Simulation summary

| formula | space group | system | method | remark | energy of formation [eV] |
|---|---|---|---|---|---|
| GaAlNAs | R3m | neutral Al monovacancy, 28-atom cell, from the pure elements | PBE+D3 | doubtful: it includes the strain energy of another functional's geometry | 0.65 |
| tungsten molybdenum silicide (W₂MoSi₆) | Fmmm | neutral interstitial H, 27-atom cell, from the pure elements | optB88-vdW | doubtful: it includes the strain energy of another functional's geometry | 1.57 |
| GaAl₃P₂As₂ | P1 | neutral Al antisite on the Ga site, 32-atom cell, from the pure elements | PBEsol | - | -0.31 |
| MoVS₃Se | P3m1 | neutral Se monovacancy, 24-atom cell, from the pure elements | LDA | doubtful: it includes the strain energy of another functional's geometry | 2.85 |
| yttrium thallium zinc phosphide (Y₃TlZnP₄) | P-43m | neutral Y monovacancy, 36-atom cell, from the pure elements | PBEsol | doubtful: it includes the strain energy of another functional's geometry | 6.54 |
| Al₄P₃As | Amm2 | neutral interstitial Cu, 32-atom cell, from the pure elements | r2SCAN | - | 2.09 |
| α-Al2O3 | R-3c | neutral O vacancy, 40-atom cell, O-rich | r2SCAN | doubtful: it includes the strain energy of another functional's geometry | 7.62 |
| In₂Al₅AsSb₆ | P1 | neutral In antisite on the Sb site (site 5 of 6), 28-atom cell, from the pure elements | LDA | doubtful: it includes the strain energy of another functional's geometry | 1.88 |
| GaAl₃Sb₂As₂ | Amm2 | neutral As antisite on the Al site (site 2 of 2), 32-atom cell, from the pure elements | WC | doubtful: it includes the strain energy of another functional's geometry | 1.71 |
| Ga₄SeS₃ | Imm2 | neutral Se monovacancy, 32-atom cell, from the pure elements | SevenNet-0+D3(BJ) (machine-learned potential) | - | 2.15 |
| HfZrO₄ (HZO) | Pc | neutral O self-interstitial, 24-atom cell, from the pure elements | PBE | - | 1.65 |
| tantalum niobium tungsten phosphide (TaNbWP₃) | P3m1 | neutral P antisite on the W site, 24-atom cell, from the pure elements | PBEsol | doubtful: it includes the strain energy of another functional's geometry | 2.99 |
| SnGeO4 | Pnc2 | neutral Ge vacancy, 24-atom cell, from the pure elements | PBEsol+D3(BJ) | doubtful: it includes the strain energy of another functional's geometry | 12.13 |
| GeSi4C | P3m1 | neutral Si vacancy (next to 1 Ge and 3 Si), 24-atom cell, from the pure elements | r2SCAN | - | 2.42 |
| NaYAsBr | P4/mmm | neutral Y self-interstitial, 32-atom cell, from the pure elements | PBE | doubtful: it includes the strain energy of another functional's geometry | 3.17 |
| Pt₃S₂Se₄ | P3m1 | neutral S monovacancy (site 2 of 2), 36-atom cell, from the pure elements | optB88-vdW | doubtful: it includes the strain energy of another functional's geometry | 2.01 |